Calculated properties

Ti-substituted Pca2₁ ZrO₂, 12.5% of cation sites, film orientation (001), biaxial strain 0%, one Zr₂₈Ti₄O₆₄ SQS, switching path: uniform, via Pbcm, oxygen through the cation planes | PBEsol (remark: the same calculation in r2SCAN+rVV10 missed its lab check; real films switch at far lower fields) | Ec,int from the path's maximum slope, forward direction 12.6 MV/cm | intrinsic Ec from the steepest slope of the path (backward) 12.6 MV/cm
polar orthorhombic (Pca21) Hf0.5Zr0.5O2 with Ho on 12.5% of the cation sites and compensating vacancies on 3.12% of the O sites, stress-free, one quasi-random Hf14Zr14Ho4O62 cell, uniform polarization reversal with oxygen crossing the cation planes, through Pbcm | PBEsol (remark: the same calculation in r2SCAN+rVV10 missed its lab check; real films switch at far lower fields) | Ec,int from the path's maximum slope, forward direction 21.9 MV/cm | intrinsic Ec from the steepest slope of the path (backward) 28.8 MV/cm
polar orthorhombic (Pca21) Hf0.5Zr0.5O2 with Mg on 6.25% of the cation sites and compensating vacancies on 3.12% of the O sites, (001) film at -2% biaxial strain, one quasi-random Hf15Zr15Mg2O62 cell, uniform polarization reversal through the tetragonal structure | r2SCAN (remark: the same calculation in r2SCAN+rVV10 missed its lab check; real films switch at far lower fields) | Ec,int from the path's maximum slope, forward direction 8.5 MV/cm | intrinsic Ec from the steepest slope of the path (backward) 7.8 MV/cm
wurtzite-type GaN with calcium substituted on 16.7% and tin on 16.7% of the cation sites, no applied stress, one quasirandom Ga₃₂Ca₈Sn₈N₄₈ supercell, single-domain homogeneous reversal by way of the h-BN-type structure | r²SCAN+rVV10 (remark: this method missed its lab check; real films switch at far lower fields) | Ec,int from the path's maximum slope, forward direction 30.6 MV/cm | intrinsic Ec from the steepest slope of the path (backward) 29.6 MV/cm
polar Pca2₁ phase of Hf₀.₅Zr₀.₅O₂ with 3.12 cat.% Ba and compensating vacancies on 1.56% of O sites, uniform switching with polar-spacer interchange, (111) film, ε_biax = -2%, one quasirandom Zr₁₆Hf₁₅BaO₆₃ cell | r²SCAN+rVV10 (remark: this method missed its lab check; real films switch at far lower fields) | Ec,int from the path's maximum slope, forward direction 10.0 MV/cm | intrinsic Ec from the steepest slope of the path (backward) 4.5 MV/cm
wurtzite-type AlN with zinc substituted on 16.7% and titanium on 16.7% of the cation sites, (0001) thin film, in-plane biaxial strain -3%, one Al₃₂Zn₈Ti₈N₄₈ quasirandom supercell, homogeneous ferroelectric switching along the path through the planar h-BN-like configuration | r²SCAN+rVV10 (remark: this method missed its lab check; real films switch at far lower fields) | Ec,int from the path's maximum slope, forward direction 45.3 MV/cm | intrinsic Ec from the steepest slope of the path (backward) 43.5 MV/cm
ZrO₂:(Mg,Mo) in the polar Pca2₁ phase, on 3.12% and 3.12% of cation sites respectively, zero stress, single Zr₃₀MgMoO₆₄ SQS cell, homogeneous polarization switching with polar and spacer layers interchanged | r²SCAN+rVV10 (remark: this method missed its lab check; another path to the same state is lower; real films switch at far lower fields) | Ec,int from the path's maximum slope, forward direction 12.3 MV/cm | intrinsic Ec from the steepest slope of the path (backward) 12.9 MV/cm
polar orthorhombic (Pca21) Hf0.5Zr0.5O2 with Al on 6.25% of the cation sites and compensating vacancies on 1.56% of the O sites, (001) film at +1% biaxial strain, one quasi-random Hf15Zr15Al2O63 cell, uniform polarization reversal with oxygen crossing the cation planes, through Pbcm | LDA (remark: the same calculation in r2SCAN+rVV10 missed its lab check; real films switch at far lower fields) | Ec,int from the path's maximum slope, forward direction 18.6 MV/cm | intrinsic Ec from the steepest slope of the path (backward) 16.1 MV/cm
wurtzite GaN with Ca on 16.7% of the cation sites and Zr on 16.7% of the cation sites, (0001) film at -2% biaxial strain, one quasi-random Ga32Ca8Zr8N48 cell, uniform polarization reversal through the layered hexagonal structure | LDA (remark: the same calculation in r2SCAN+rVV10 missed its lab check; real films switch at far lower fields) | Ec,int from the path's maximum slope, forward direction 30.4 MV/cm | intrinsic Ec from the steepest slope of the path (backward) 34.8 MV/cm
polar orthorhombic Pca21 phase of Hf₀.₅Zr₀.₅O₂ with sulfur on 6.25% of the anion sites, σ = 0, Hf₁₆Zr₁₆O₆₀S₄ SQS (one configuration), homogeneous P reversal through Pbcm, O anions traversing the metal planes | LDA (remark: the same calculation in r2SCAN+rVV10 missed its lab check; real films switch at far lower fields) | Ec,int from the path's maximum slope, forward direction 9.3 MV/cm | intrinsic Ec from the steepest slope of the path (backward) 9.3 MV/cm
polar orthorhombic (Pca21) ZrO2 with La on 6.25% of the cation sites and compensating vacancies on 1.56% of the O sites, (001) film at -3% biaxial strain, one quasi-random Zr30La2O63 cell, uniform polarization reversal with oxygen crossing the cation planes, through Pbcm | r2SCAN (remark: the same calculation in r2SCAN+rVV10 missed its lab check; real films switch at far lower fields) | Ec,int from the path's maximum slope, forward direction 18.5 MV/cm | intrinsic Ec from the steepest slope of the path (backward) 19.2 MV/cm
HfO₂:(Sc,W) in the polar Pca2₁ phase, on 12.5% and 6.25% of cation sites respectively, zero stress, single Hf₂₆Sc₄W₂O₆₄ SQS, homogeneous polarization switching via the tetragonal phase | LDA (remark: the same calculation in r2SCAN+rVV10 missed its lab check; the tetragonal structure is distorted; real films switch at far lower fields) | Ec,int from the path's maximum slope, forward direction 17.8 MV/cm | intrinsic Ec from the steepest slope of the path (backward) 15.5 MV/cm